Simulation summary

Crystal & System & Functional & Local spin population from Voronoi analysis [electrons] \\
\hline
monoclinic hafnium oxide & defect pair of substitutional tantalum on the hafnium site and substitutional zirconium on the hafnium site, charge -1, spin 1, about C1 symmetry, nucleus: Zr with 7 O at 2.06 to 2.29 Å, part of the defect, 3.33 Å from the atom with the most spin & r2SCAN on HSE06 geometries & 0.075 \\